At the rSCAN level, a neutral niobium antisite on the aluminum site (site 5 of 6) in TiTa2NbAl12 [Pmmm, no. 47] (32-atom host supercell) shows a density of states within about 0.4 eV of the Fermi energy of 0.278 states/eV per atom.

According to HSE06@PBE, AlB2N3 [I-4m2, no. 119] has a computed band gap of 4.58 eV.